DFT results

| Compound | Symmetry | Method | Result |
|---|---|---|---|
| CsRb3Ag2As2 | Pm | HSE06 | calculated minimum direct band gap 1.66 eV; calculated band gap with SOC 1.66 eV |
| Na2ReCl6 | R-3 | HSE06 | calculated minimum direct band gap 3.09 eV |
| BF4In | Pmn2_1, No. 31 | r²SCAN shifted to the HSE06 gap | refractive index n_a at 589 nm 1.61; refractive index at 589 nm for light polarized along b 1.60; refractive index for 589 nm light polarised parallel to the c-axis 1.59 |
| sodium strontium molybdenum oxide (Na2Sr2MoO6) | C2/m, No. 12 | HSE06 | calculated energy band gap 4.0 eV |
| Fe2O16P4Pb3 | P2_1/c, No. 14 | r²SCAN+U | distance between the nearest phosphorus and oxygen atoms 1.52 Å; distance between the nearest iron and oxygen atoms 1.99 Å; distance between the nearest lead and oxygen atoms 2.39 Å |
| lanthanum scandium nickel arsenide (LaScNi2As2) | P-3m1, No. 164 | r2SCAN | interband contribution to ε_2 at 0.5 eV 14; interband contribution to ε_2 at 0.75 eV 20; interband contribution to ε_2 at 1 eV 23; interband contribution to ε_2 at 1.25 eV 19; interband contribution to ε_2 at 1.5 eV 18; interband contribution to ε_2 at 2 eV 17 |
| CrAl2 intermetallic | Pnma, No. 62 | r2SCAN | distance between the nearest chromium and aluminum atoms 2.67 Å; nearest-neighbour spacing d(Al–Al) 2.71 Å |
| B2K2O6Sn | R-3m, No. 166 | r2SCAN | EFG V_zz (K) 1.61 ×10²¹ V/m²; K quadrupolar asymmetry parameter η_Q 0.00; K quadrupolar coupling constant C_Q (absolute value) 2.35 MHz; highest K NQR frequency 1.17 MHz; EFG V_zz (Sn) 2.53 ×10²¹ V/m²; Sn quadrupolar asymmetry parameter η_Q 0.00 |
| GeNa4O4 | P-1, No. 2 | r2SCAN | second-order elastic constant C11 110 GPa; second-order elastic constant C12 35.3 GPa; second-order elastic constant C13 42.2 GPa; second-order elastic constant C22 110 GPa; second-order elastic constant C23 37.0 GPa; second-order elastic constant C33 100 GPa |
| lanthanum copper iron oxide (La2CuFeO6) | C2/m, No. 12 | r²SCAN+U | atomic volume 12 Å³ per atom |
| F6Hg3PuTe2 | C2/m, No. 12 | r²SCAN+rVV10 | magnetization 0.20 T |
| strontium bismuth tantalum oxide (Sr2BiTaO6) | P4mm, No. 99 | r2SCAN | distance between the nearest tantalum and oxygen atoms 1.85 Å; distance between the nearest bismuth and oxygen atoms 2.22 Å; distance between the nearest strontium and oxygen atoms 2.56 Å |